Computed values

We ran GGA-PBEsol on Fe$_5$Al (P4/mmm) and found that its length of lattice vector a is 2.810 angstrom and its c-axis lattice parameter is 8.417 angstrom.